First-principles data

r2SCAN+rVV10 predicts that the reaction O-H* + Cu(dmap)2 → O-Cu(dmap)* + Hdmap (first ligand exchange; dmap = 1-dimethylamino-2-propoxo) on α-cristobalite SiO2(101) with 4.9 single silanols per nm² (1.63 nm² cell) has a Bader charge of the reacting H atom at the transition state of 0.64 e, a Bader charge of the reacting Cu atom at the transition state of 1.10 e and a Bader charge of the reacting N atom at the transition state of -1.04 e.
r2SCAN+rVV10 predicts that the reaction O-H* + AlMe2(OiPr) → O-AlMe2* + iPrOH (AlMe2(OiPr) = isopropoxodimethylaluminium) at a full inhibitor layer of acetic acid (bound by AcOH + OH* → C2H3O2* + H2O; 5.4 per nm²) on amorphous Al$_2$O$_3$ with 7.2×10¹⁴ OH/cm² (1.11 nm² supercell) (remark: one patch of a glass that a learned potential made; the reference layer relaxed to a lower form; the slab has a lower form) has a Bader charge of the reacting H atom at the transition state of 0.64 e and a Bader charge of the reacting Al atom at the transition state of 2.46 e.
r2SCAN+rVV10 predicts that the reaction O-H* + Hf(OtBu)4 → O-Hf(OtBu)3* + tBuOH (Hf(OtBu)4 = tetrakis(tert-butoxo)hafnium) at a full inhibitor layer of bis(dimethylamino)dimethylsilane (bound by SiMe2(NMe2)2 + H* → SiC4H12N* + C2H7N; 1.7 per nm²), less one molecule per cell, on amorphous HfO$_2$ with 6.7×10¹⁴ OH/cm² (1.19 nm² supercell) (remark: one patch of a glass that a learned potential made) has a Bader charge of the reacting H atom at the transition state of 0.63 e and a Bader charge of the reacting Hf atom at the transition state of 2.71 e.